Computed values

| Formula | Symmetry | System | Functional | Remark | Result |
|---|---|---|---|---|---|
| Ir | #225 | Nᵢ diffusion, at 1 bar N₂, assuming a dilute solution and no compound formation | RPBE + harmonic transition-state theory on rescaled r2SCAN geometries and vibrations | the same calculation in r2SCAN missed its lab check on diffusivities | log10 permeability in atoms/(m·s) at 100 °C -52.4; log10 permeability in atoms/(m·s) at 400 °C -21.0; log10 permeability in atoms/(m·s) at 800 °C -6.3 |
| Al₂Au | #225 | Oᵢ diffusion, at 1 bar O₂, assuming a dilute solution and no compound formation | PBEsol + harmonic transition-state theory on rescaled r2SCAN geometries and vibrations | not checked against measurements; beyond the dilute limit, so only a formal value | log10 permeability in atoms/(m·s) at 100 °C 38.0; log10 permeability in atoms/(m·s) at 400 °C 29.1; log10 permeability in atoms/(m·s) at 800 °C 25.0 |
| Rh | #225 | Bᵢ diffusion, B₂H₆ and H₂ partial pressures of 1 bar each, dilute-solution approximation, compound formation neglected | RPBE + harmonic transition-state theory on rescaled r2SCAN geometries and vibrations | the same calculation in r2SCAN missed its lab check on diffusivities; beyond the dilute limit, so only a formal value | log10 permeability in atoms/(m·s) at 100 °C 4.8; log10 permeability in atoms/(m·s) at 400 °C 14.8; log10 permeability in atoms/(m·s) at 800 °C 19.6 |
| Nb | #229 | Cᵢ diffusion, CH₄ and H₂ partial pressures of 1 bar each, dilute-solution approximation, compound formation neglected | r2SCAN+rVV10 + harmonic transition-state theory on rescaled r2SCAN geometries and vibrations | the same calculation in r2SCAN missed its lab check on diffusivities; beyond the dilute limit, so only a formal value | log10 permeability in atoms/(m·s) at 100 °C 12.4; log10 permeability in atoms/(m·s) at 400 °C 19.3; log10 permeability in atoms/(m·s) at 800 °C 22.7 |
| Al₃Ti | #139 | Nᵢ diffusion, direction of highest diffusivity, in the (001) plane, exposed to N₂ at 1 bar, treated as a dilute solid solution with no compound precipitation | RPBE + harmonic transition-state theory on rescaled r2SCAN geometries and vibrations | not checked against measurements | log10 permeability in atoms/(m·s) at 800 °C 13.8 |
| TiSi₂ | #70 | Cᵢ diffusion, a < b < c, along the fastest direction [100], p(CH₄) = p(H₂) = 1 bar, assuming a dilute solution and no compound formation | r2SCAN + harmonic transition-state theory | not checked against measurements | log10 permeability in atoms/(m·s) at 100 °C -25.4; log10 permeability in atoms/(m·s) at 400 °C -1.8; log10 permeability in atoms/(m·s) at 800 °C 9.4 |
| Ni₃Si | #221 | Fᵢ diffusion, HF and H₂ partial pressures of 1 bar each, dilute-solution approximation, compound formation neglected | r2SCAN + harmonic transition-state theory | not checked against measurements | log10 permeability in atoms/(m·s) at 100 °C -56.4; log10 permeability in atoms/(m·s) at 400 °C -23.1; log10 permeability in atoms/(m·s) at 800 °C -7.6 |
| RuSi | Pm-3m | O migration by the interstitial mechanism, under 1 bar of O2, as if the solution stayed dilute and no compound formed | r2SCAN+rVV10 + harmonic transition-state theory on rescaled r2SCAN geometries and vibrations | not checked against measurements; reaching this path from the most stable site may cost more | log10 permeability in atoms/(m·s) at 100 °C -12.0; log10 permeability in atoms/(m·s) at 400 °C 1.4; log10 permeability in atoms/(m·s) at 800 °C 7.6 |
| IrO₂ | #136 | Hᵢ diffusion, fastest diffusion direction [001], 1 bar H₂, dilute limit assumed, tunneling and compound formation neglected | r2SCAN+rVV10 + harmonic transition-state theory on rescaled r2SCAN geometries and vibrations | not checked against measurements | log10 permeability in atoms/(m·s) at 100 °C 6.6; log10 permeability in atoms/(m·s) at 400 °C 12.4; log10 permeability in atoms/(m·s) at 800 °C 15.1 |
| AlRu | #221 | Sᵢ diffusion, at 1 bar S₂, assuming a dilute solution and no compound formation | r2SCAN + harmonic transition-state theory | not checked against measurements | log10 permeability in atoms/(m·s) at 100 °C -27.5; log10 permeability in atoms/(m·s) at 400 °C -7.3; log10 permeability in atoms/(m·s) at 800 °C 2.2 |
| AlCo | #221 | Bᵢ diffusion, B₂H₆ and H₂ partial pressures of 1 bar each, dilute-solution approximation, compound formation neglected | r2SCAN + harmonic transition-state theory | not checked against measurements; run without spin, though r2SCAN would give the crystal moments | log10 permeability in atoms/(m·s) at 100 °C -29.5; log10 permeability in atoms/(m·s) at 400 °C -4.0; log10 permeability in atoms/(m·s) at 800 °C 7.9 |
| Al₂Cu | #140 | Fᵢ diffusion, ∥ [001] (fastest axis), P_HF = P_H₂ = 1 bar, dilute behavior assumed, formation of compound phases excluded | r2SCAN+rVV10 + harmonic transition-state theory on rescaled r2SCAN geometries and vibrations | not checked against measurements | log10 permeability in atoms/(m·s) at 800 °C 18.8 |
| Cu | #225 | Nᵢ diffusion, at 1 bar N₂, assuming a dilute solution and no compound formation | r2SCAN + harmonic transition-state theory | this method missed its lab check on diffusivities | log10 permeability in atoms/(m·s) at 100 °C -22.5; log10 permeability in atoms/(m·s) at 400 °C -4.0; log10 permeability in atoms/(m·s) at 800 °C 4.6 |
| W | Im-3m | S migration by the interstitial mechanism, under 1 bar each of H2S and H2, as if the solution stayed dilute and no compound formed | PBEsol + harmonic transition-state theory on rescaled r2SCAN geometries and vibrations | not checked against measurements; the barrier differs much at the rougher settings that chose the path | log10 permeability in atoms/(m·s) at 100 °C -62.8; log10 permeability in atoms/(m·s) at 400 °C -26.3; log10 permeability in atoms/(m·s) at 800 °C -9.2 |
| NiSi | #62 | Nᵢ diffusion, fastest diffusion direction [100], 1 bar N₂, dilute limit assumed, compound formation neglected | r2SCAN+rVV10 + harmonic transition-state theory on rescaled r2SCAN geometries and vibrations | not checked against measurements; one hop wasn't confirmed by a DFT saddle, so a barrier may be higher; reaching this path from the most stable site may cost more | log10 permeability in atoms/(m·s) at 100 °C -18.5; log10 permeability in atoms/(m·s) at 400 °C -2.6; log10 permeability in atoms/(m·s) at 800 °C 4.9 |
| Al₂Pt | #225 | Cᵢ diffusion, CH₄ and H₂ partial pressures of 1 bar each, dilute-solution approximation, compound formation neglected | PBEsol + harmonic transition-state theory on rescaled r2SCAN geometries and vibrations | not checked against measurements; a lower, broken-up form of the interstitial isn't counted | log10 permeability in atoms/(m·s) at 100 °C -34.3; log10 permeability in atoms/(m·s) at 400 °C -6.6; log10 permeability in atoms/(m·s) at 800 °C 6.5 |
| Co | #194 | Bᵢ diffusion, ferromagnetic, along the fastest direction, in the (001) plane, B₂H₆ and H₂ partial pressures of 1 bar each, assuming a dilute solution and no compound formation | RPBE + harmonic transition-state theory | this method missed its lab check on diffusivities; beyond the dilute limit, so only a formal value | log10 permeability in atoms/(m·s) at 400 °C 17.5; log10 permeability in atoms/(m·s) at 800 °C 21.6 |
| AlNi | #221 | Fᵢ diffusion, HF and H₂ partial pressures of 1 bar each, dilute-solution approximation, compound formation neglected | PBEsol + harmonic transition-state theory on rescaled r2SCAN geometries and vibrations | not checked against measurements | log10 permeability in atoms/(m·s) at 100 °C -25.5; log10 permeability in atoms/(m·s) at 400 °C -6.1; log10 permeability in atoms/(m·s) at 800 °C 3.0 |
| Pt | #225 | Clᵢ diffusion, HCl and H₂ partial pressures of 1 bar each, dilute-solution approximation, compound formation neglected | RPBE + harmonic transition-state theory on rescaled r2SCAN geometries and vibrations | not checked against measurements; run without spin, though r2SCAN would give the crystal moments; the small cell strains the interstitial, raising its energy; the small cell strains the saddle, raising its energy | log10 permeability in atoms/(m·s) at 100 °C -79.0; log10 permeability in atoms/(m·s) at 400 °C -36.1; log10 permeability in atoms/(m·s) at 800 °C -16.1 |
| Al | Fm-3m | O migration by the interstitial mechanism, under 1 bar of O2, as if the solution stayed dilute and no compound formed | PBEsol + harmonic transition-state theory on rescaled r2SCAN geometries and vibrations | the same calculation in r2SCAN missed its lab check on diffusivities; beyond the dilute limit, so only a formal value | log10 permeability in atoms/(m·s) at 100 °C 50.4; log10 permeability in atoms/(m·s) at 400 °C 36.2; log10 permeability in atoms/(m·s) at 800 °C 29.7 |
| Al₃Ru₂ | #139 | Clᵢ diffusion, along the fastest axis, parallel to the (001) plane, HCl and H₂ partial pressures of 1 bar each, dilute-solution approximation, compound formation neglected | PBEsol + harmonic transition-state theory on rescaled r2SCAN geometries and vibrations | not checked against measurements; reaching this path from the most stable site may cost more | log10 permeability in atoms/(m·s) at 100 °C -70.0; log10 permeability in atoms/(m·s) at 400 °C -31.3; log10 permeability in atoms/(m·s) at 800 °C -13.3 |
| Ta₂N | #162 | Hᵢ diffusion, tunnelling ignored, direction of most rapid transport, along the (001) planes, exposed to 1 bar of H₂ gas, dilute limit assumed, formation of compounds disregarded | RPBE + harmonic transition-state theory on rescaled r2SCAN geometries and vibrations | not checked against measurements; reaching this path from the most stable site may cost more | log10 permeability in atoms/(m·s) at 100 °C 6.3; log10 permeability in atoms/(m·s) at 400 °C 11.9; log10 permeability in atoms/(m·s) at 800 °C 14.4 |
| AlOs | #221 | Bᵢ diffusion, B₂H₆ and H₂ partial pressures of 1 bar each, dilute-solution approximation, compound formation neglected | r2SCAN + harmonic transition-state theory | not checked against measurements; beyond the dilute limit, so only a formal value | log10 permeability in atoms/(m·s) at 800 °C 15.6 |
| Al3Sc | Pm-3m | Ar migration by the interstitial mechanism, at rest Ar takes a site of Al and pushes that atom out, under 1 bar of Ar, as if the solution stayed dilute and no compound formed | r2SCAN+rVV10 + harmonic transition-state theory on rescaled r2SCAN geometries and vibrations | not checked against measurements; the small cell strains the interstitial, raising its energy | log10 permeability in atoms/(m·s) at 100 °C -116.9; log10 permeability in atoms/(m·s) at 400 °C -57.7; log10 permeability in atoms/(m·s) at 800 °C -30.3 |